DFT results

1. NaCuO2 in C2/m, gap: HSE06, wavelength: 290, period: 80, width: 24, height: 119: r²SCAN+U with the gap of HSE06, with independent particles film's refractive index n at 290 nm 2.97, film's extinction coefficient k at 290 nm 1.42